First-principles data

* RuAlO4 in P21/c: r²SCAN average volume per atom 9.8 Å³/atom
* SnHfCo2O6 in Pba2: r²SCAN+U+rVV10 ρ 7.31 g/cm^3, energy above the convex hull of competing phases 41 meV per atom
* Mg2BiSe3F in Pc: r²SCAN+rVV10 average volume per atom 22.1 Å³/atom
* CrTeI in R3m: r²SCAN+rVV10 formation energy -0.54 eV per atom